DFT-PBE gives rhombohedral AlGaNP (space group No. 160) (at 10 GPa) a lattice parameter along the a axis of 3.436 Å, a lattice parameter c of 17.21 Å, a D_calc of 4.012 g/cm³, a mean NN distance of 2.003 Å, a distance from gallium to the closest atom in its first coordination shell of 2.062 Å and a longest Ga–X distance (X = first-shell neighbor) of 2.291 Å.
PBE+D3(BJ) predicts that α-HgI₂ (+1.2% biaxial strain in the (001) plane) has a lattice parameter along the a axis of 4.464 Å, a lattice parameter c of 12.13 Å, a D_calc of 6.243 g/cm³, a mean NN distance of 2.839 Å, a distance from iodine to the closest atom in its first coordination shell of 2.839 Å and a longest I–X distance (X = first-shell neighbor) of 2.839 Å. Measurements on unstrained HgI2 (P42/nmc) find a = 4.37, c = 12.443 Å and a density of 6.4 g/cm³ (300 K).
DFT-PBE predicts that zinc-blende CdTe (-3% uniaxial strain along [111]) has a lattice parameter along the a axis of 6.591 Å, a D_calc of 5.574 g/cm³, a mean NN distance of 2.837 Å, a distance from tellurium to the closest atom in its first coordination shell of 2.837 Å, a longest Te–X distance (X = first-shell neighbor) of 2.860 Å and an average transverse strain of 0.856 %. When unstrained CdTe (cubic, F-43m) is measured, the density is 5.86 g/cm³. When unstrained CdTe (sphalerite, F-43m) is measured, a = 6.477 Å (298 K).
DFT-PBE predicts that rhombohedral Ti₃WHfC₅ (space group No. 160) (-0.5% biaxial strain in the (0001) plane) has a lattice parameter along the a axis of 3.099 Å, a lattice parameter c of 38.31 Å, a D_calc of 8.851 g/cm³, a mean NN distance of 2.185 Å, a distance from carbon to the closest atom in its first coordination shell of 2.172 Å and a longest C–X distance (X = first-shell neighbor) of 2.286 Å.
DFT-r2SCAN gives trigonal AlNi₂ (space group No. 164) a lattice parameter along the a axis of 3.979 Å, a lattice parameter c of 4.909 Å, a D_calc of 7.124 g/cm³, a mean NN distance of 2.403 Å, a distance from nickel to the closest atom in its first coordination shell of 2.377 Å and a longest Ni–X distance (X = first-shell neighbor) of 2.931 Å.
DFT-PBEsol gives Ge3C (space group P-4m2) (+1.2% biaxial strain in the (110) plane) a lattice parameter along the a axis of 3.625 Å, a lattice parameter c of 10.41 Å, a D_calc of 5.579 g/cm³, a mean NN distance of 2.201 Å, a distance from germanium to the closest atom in its first coordination shell of 2.087 Å and a longest Ge–X distance (X = first-shell neighbor) of 2.390 Å.
DFT-PBE gives cubic In₂Co₂₁Ge₆ (space group No. 225) a lattice parameter along the a axis of 11.43 Å.
DFT-PBE gives monoclinic ordered Sc₀.₇₅In₀.₂₅N (space group No. 12) (-1.5% uniaxial strain along [001]) a lattice parameter along the a axis of 14.02 Å, a b of 3.242 Å, a lattice parameter c of 10.49 Å, a D_calc of 5.395 g/cm³, a mean NN distance of 2.237 Å and a distance from nitrogen to the closest atom in its first coordination shell of 2.203 Å.
DFT-PBE gives cubic Te (space group No. 221) a lattice parameter along the a axis of 3.192 Å, a D_calc of 6.517 g/cm³ and a mean NN distance of 3.192 Å. Experimentally, Te (metallic, P3121) has a density of 6.25 g/cm³ (293 K).
DFT-PBE gives monoclinic ordered GaP₀.₃₇₅As₀.₂₅Sb₀.₃₇₅ (space group No. 6) a lattice parameter along the a axis of 7.139 Å, a b of 8.250 Å, a lattice parameter c of 7.145 Å, a D_calc of 4.876 g/cm³, a mean NN distance of 2.468 Å and an angle β between the conventional lattice vectors a and c of 109.4 °.
DFT-PBE gives orthorhombic ordered CsSnBr₁.₅I₁.₅ (space group No. 47) (-0.75% biaxial strain in the (001) plane) a lattice parameter along the a axis of 5.843 Å, a b of 6.101 Å, a lattice parameter c of 12.68 Å, a D_calc of 4.130 g/cm³, a mean NN distance of 3.251 Å and a distance from cesium to the closest atom in its first coordination shell of 4.210 Å.
DFT-PBE gives tetragonal Ni₃Pd₃FeMn (space group No. 115) (-0.5% uniaxial strain along [110]) a lattice parameter along the a axis of 3.723 Å, a lattice parameter c of 7.567 Å, a D_calc of 9.599 g/cm³, a mean NN distance of 2.620 Å, a distance from nickel to the closest atom in its first coordination shell of 2.615 Å and a longest Ni–X distance (X = first-shell neighbor) of 2.679 Å.